Calculations on orthorhombic ZnCo in Pmma, orthorhombic with r²SCAN yield a ΔEf of 0.03 eV/atom. With r²SCAN, we obtain for rhombohedral In₂AsTe in R3̄m, rhombohedral a ΔEf of -0.31 eV/atom. Calculations on cubic BiTl in Pm3̄m, cubic with r²SCAN+rVV10 yield a ΔEf of 0.10 eV/atom. Calculations on tetragonal Ga₂MgSiAs₄ in I4̄2m, tetragonal with r²SCAN+rVV10 yield a ΔEf of -0.41 eV/atom. With r²SCAN, we obtain for rhombohedral Zr₂Sc in R3̄m, rhombohedral a ΔEf of 0.03 eV/atom. Calculations on CsBaAsSe4 in Pnma with r²SCAN+rVV10 yield a ΔEf of -1.15 eV/atom. Calculations on tetragonal BeRuGe in I4mm, tetragonal with r²SCAN yield a ΔEf of -0.33 eV/atom. With r²SCAN+rVV10, we obtain for orthorhombic TiZr₂S₃Cl₃ in Pmmn, orthorhombic a ΔEf of -1.93 eV/atom. With r²SCAN, we obtain for rhombohedral Hf₄C₃N in R3̄m, rhombohedral a ΔEf of -1.34 eV/atom. Calculations on monoclinic Be₃HgTe₄ in C2, monoclinic with HSEsol yield a ΔEf of -0.42 eV/atom. With r²SCAN+rVV10, we obtain for TlDyI3Br in Pc a ΔEf of -1.38 eV/atom. Calculations on rhombohedral Ga₁₉Sb₁₅P₄ in R3, rhombohedral with r²SCAN yield a ΔEf of -0.27 eV/atom.